Computed values

* orthorhombic K₄F₃Br (space group No. 47): SOGGA11 m_e* 0.60 mₑ
* orthorhombic Mn₅Ga intermetallic (space group No. 65): TM (remark: doubtful: it includes the strain energy of another functional's geometry) ΔE_f -0.06 eV atom⁻¹
* TaSi2C3 (space group P3m1): rev-vdW-DF2 theoretical band gap E_g 0.00 eV
* orthorhombic aluminum indium antimonide AlIn₂Sb₃ (space group No. 44), -2% axial strain in the [100] direction: hybrid DFT (HSE06) theoretical band gap E_g 0.00 eV
* CO2 (space group Pnma), at 0.5 GPa: HSE06+D3 first-shell C bond distance (max.) 1.162 Å, volumetric strain -5.748 %
* orthorhombic ZrPt₆Ag intermetallic (space group No. 38): SevenNet-l3i5 (machine-learned potential) ΔE_f -0.54 eV atom⁻¹
* orthorhombic FeAg₂ intermetallic (space group No. 62): MACE-MPA-0 (machine-learned potential) min. optical phonon freq. at Γ (imag. as negative) 27.94 cm^-1
* NaSrCoH6 (space group F-43m): PBEsol+DMFT long-time d-shell moment in the paramagnet (maximum over sites) 0.032 Bohr magnetons, max. d-shell μ_inst 1.183 Bohr magnetons
* tetragonal YSb₂O₄Cl (space group No. 123): DFT-PBEsol m_e* 0.25 mₑ
* MgMn2PbO6 (space group R3): DFT-PBEsol magnetic moment 0.60 μB/atom
* monoclinic Cu₃POSe₃ (space group No. 8): DFT (LDA) (remark: doubtful: it includes the strain energy of another functional's geometry) ΔE_f -0.38 eV atom⁻¹
* orthorhombic yttrium gallium oxide Y₃GaO₆ (space group No. 36): DFT (r2SCAN) m_e* 0.48 mₑ
* Nb3InN (space group Cmcm): PET-MAD-S 1.6 (machine-learned potential) ΔE_f -0.61 eV atom⁻¹
* In5GaAl2N2P6 (space group Cm), +2% uniaxial strain along [001]: DFT (r2SCAN) E_strain 2.936 meV atom⁻¹, uniaxial stress (tension positive) 2.305 GPa
* cubic CuSn₂ intermetallic (space group No. 225), lattice fixed to that of IrSn₂: vdW-DF-C09 bulk modulus 82 GPa
* orthorhombic ordered In₀.₄Al₀.₆As₀.₆Sb₀.₄ (space group No. 44), +0.5% (001) biaxial strain: hybrid DFT (HSE06) first-shell In bond distance (max.) 2.768 Å, ε_zz (z normal to the (001) plane) -0.505 %